Q: What does r2SCAN give for Zr2WMo3N6 [#156]?
A: The computed energy gap is 0.00 eV.

Task: estimate the PBEsol result for Ti2Co2NiSi4 [P3m1] (+0.75% biaxial strain in the (11-20) plane).
Answer: computed energy gap 0.00 eV

Q: What does WC give for a sheet of Bi2Te3?
A: The computed energy gap is 1.00 eV.

Task: estimate the PBE result for a two-dimensional (2D) nanosheet of ZrSnSe2Te2 (uniaxially strained by +2.4% along a shortest lattice vector).
Answer: computed energy gap 0.00 eV

Q: What does r2SCAN give for Cs2AgSbBr6 double perovskite [Fm-3m] (-3% biaxial strain in the (001) plane, other dimensions held)?
A: The computed energy gap is 0.87 eV.
Experiment gives unstrained Cs2AgSbBr6 (double perovskite, Fm-3m) a band gap of 1.64 eV (indirect).

Task: estimate the PBEsol result for rutile WO2 [P42/mnm] (on the lattice of IrO2).
Answer: computed energy gap 0.00 eV

Q: What does AM05 give for Ga4Al3P7 [#160] (+2% isotropic strain within the (0001) plane)?
A: The computed energy gap is 1.31 eV.

Q: What does HSE06 give for tetragonal BaTiO3 [P4mm]?
A: The computed energy gap is 3.31 eV.
In experiments on it, the band gap is 3.3 eV (n-type).

Q: What does r2SCAN give for PbSi4C4Sn [#156] (constrained to the GeSi4C4Sn lattice)?
A: The computed energy gap is 0.00 eV.

Task: estimate the HSE06 result for a sheet of WMoS4 (+1% uniaxial strain in its plane, at right angles to a shortest lattice vector).
Answer: computed energy gap 2.31 eV

Q: What does PBE give for InGaAlP3 [#156] (-3% biaxial strain in (0001), no Poisson relaxation)?
A: The computed energy gap is 1.15 eV.

Task: estimate the HSE06@PBE result for SrAl2HfO6 [#155] (P = 3 GPa).
Answer: computed energy gap 5.69 eV

Q: What does PBEsol+D3 give for GaAl2PAs2 [#156] ([0001] axis strained uniaxially by -0.75%)?
A: The computed energy gap is 1.22 eV.

Q: What does SCAN give for W3ReS4Se4 [P3m1] (at 4 GPa)?
A: The computed energy gap is 0.00 eV.

Task: estimate the PBE result for anticotunnite caesium selenide (input structure in space group P21/c).
Answer: computed energy gap 1.96 eV

Task: estimate the r2SCAN result for InGaNSb [#160] ([0001] axis strained uniaxially by -0.8%).
Answer: computed energy gap 0.00 eV